Calculated properties

BaN3Cl [P21/m] was studied in GGA-PBEsol, where its formation energy equals -1.01 eV/atom. Within rVV10, Nb2PdTe5Se [Cm] is found to have a formation energy of -0.39 eV/atom. RhCuSe4 [P2/m] was studied in r²SCAN, where its formation energy equals -0.34 eV/atom. A15 SnTa3 was studied in r2SCAN-L, where its formation energy equals -0.02 eV/atom. TiGaAl [I41/amd] was studied in r2SCAN+SOC, where its formation energy equals -0.49 eV/atom. Within rVV10, a two-dimensional crystal of Sn3MoHfSe10 [Cm] (number of layers: 1) is found to have a formation energy of -0.36 eV/atom. Cu4CdSn3Bi4 [P-43m] was studied in MS-PBEl, where its formation energy equals 0.06 eV/atom. In2Ni2Ca [C2/m] was studied in HSE06 (remark: doubtful: it includes the strain energy of another functional's geometry), where its formation energy equals -0.27 eV/atom. MgSr2P2 [Cmc21] was studied in PET-OMat-S (machine-learned potential), where its formation energy equals -1.04 eV/atom. PdCa2 [P-62m] was studied in PET-OMat-S (machine-learned potential), where its formation energy equals -0.52 eV/atom. AgPdSc2 [Fm-3m] was studied in r²SCAN, where its formation energy equals -0.60 eV/atom. Within LDA, Hf3N [R-3c] (remark: doubtful: it includes the strain energy of another functional's geometry) is found to have a formation energy of -1.14 eV/atom. Within PET-MAD-S 1.6+D3(BJ) (machine-learned potential), SbSeCl [C2/m] is found to have a formation energy of -0.65 eV/atom. Hf6Si2P [P-62m] was studied in r²SCAN, where its formation energy equals -0.85 eV/atom. TiAl7O12 [P1] was studied in SevenNet-0 (machine-learned potential), where its formation energy equals -2.92 eV/atom. Ge7Si6C3 [R3m] was studied in r²SCAN (remark: doubtful: it includes the strain energy of another functional's geometry), where its formation energy equals 0.41 eV/atom. Ta4ZrC3 [P63/mmc] was studied in MACE-MPA-0 (machine-learned potential), where its formation energy equals -0.53 eV/atom. Within HSE06, ZnLiNaO2 [C2/m] is found to have a formation energy of -1.59 eV/atom. Be2RaP2 [I4/mmm] was studied in r²SCAN, where its formation energy equals -0.79 eV/atom. MoNbZr [Imma] was studied in AM05, where its formation energy equals -0.06 eV/atom. Pb5S2SeTe2 [Imm2] was studied in SevenNet-0 (machine-learned potential), where its formation energy equals -0.49 eV/atom. Within r2SCAN+D3(BJ)-ATM, InBaSb [Pnma] is found to have a formation energy of -0.92 eV/atom. W2MoGe3Si3 [I4mm] was studied in GGA-PBEsol, where its formation energy equals -0.29 eV/atom. Mn2Se3 [R-3] was studied in mBEEF (remark: doubtful: it includes the strain energy of another functional's geometry), where its formation energy equals -0.48 eV/atom. Within HSE06, HfU3N4 [Pm-3m] (remark: doubtful) is found to have a formation energy of -1.58 eV/atom. Cu6TiY [Pmm2] was studied in LDA (remark: doubtful: it includes the strain energy of another functional's geometry), where its formation energy equals -0.10 eV/atom. Within LDA+SOC, a two-dimensional crystal of AlInSe3 [R3m] (number of layers: 1) (remark: doubtful: it includes the strain energy of another functional's geometry) is found to have a formation energy of -0.57 eV/atom. Zr2YN3 [I4/mmm] was studied in LDA (remark: doubtful: it includes the strain energy of another functional's geometry), where its formation energy equals -2.20 eV/atom. Within TM, sinoite (disilicon dinitride oxide) (remark: doubtful: it includes the strain energy of another functional's geometry) is found to have a formation energy of -1.72 eV/atom. Measurements on it find a formation enthalpy of -925 kJ/mol (sinoite, 298.15 K). Within vdW-DF3-opt1, Zn2Sn2PBiSb2 [C2] (remark: doubtful: it includes the strain energy of another functional's geometry) is found to have a formation energy of -0.02 eV/atom. ZnRuZr2 [P4/mmm] was studied in HSE06 (remark: doubtful: it includes the strain energy of another functional's geometry), where its formation energy equals -0.55 eV/atom. InCu8 [I4/mmm] was studied in LDA (remark: doubtful: it includes the strain energy of another functional's geometry), where its formation energy equals 0.05 eV/atom.